Computed values

- Sb at the bcc Mo Σ3(110) twist grain boundary, solute concentration at the boundary of 1 atom/0.84 nm²: r2SCAN meta-GGA (remark: not checked against measurements) surface segregation energy from a substitutional site in bulk Mo, solute at its most stable site on either fracture surface (negative if bound) -2.76 eV